Simulation summary

When a (001)-oriented ordered W<sub>0.4</sub>Mo<sub>0.6</sub> surface (No. 139) (sites: 1) is calculated with RPA, on RPBE's structures, the adsorption energy of N in the RPA is -2.35 eV, the adsorption energy of O in the RPA is -1.38 eV and the adsorption energy of N less that of O in the RPA is -0.96 eV.